Calculated properties

According to transition-state theory on r²SCAN+rVV10, the reaction Ru(tmm)(CO)3 → Ru(tmm)(CO)2* + CO (Ru(tmm)(CO)3 = tricarbonyl(trimethylenemethane)ruthenium) at a full inhibitor layer of trimethoxy(propyl)silane (bound by Si(nPr)(OMe)3 + H* → SiC5H13O2* + CH4O; 2.8 per nm²), less one molecule per cell, on amorphous SiO₂ surface with an OH density of 4.1 nm⁻² (1.45 nm² cell, gas at 10 Pa) (remark: not checked against measurements; an unconfirmed saddle; one patch of a glass that a learned potential made; the separated products may be too high; the slab has a lower form; with estimated vibrations) has a log10 of the net turnover frequency in s⁻¹ at 150 °C, neglecting competing reactions of -14.3, a log10 of the net turnover frequency in s⁻¹ at 250 °C, neglecting competing reactions of -11.9 and a log10 of the net turnover frequency in s⁻¹ at 350 °C, neglecting competing reactions of -10.3.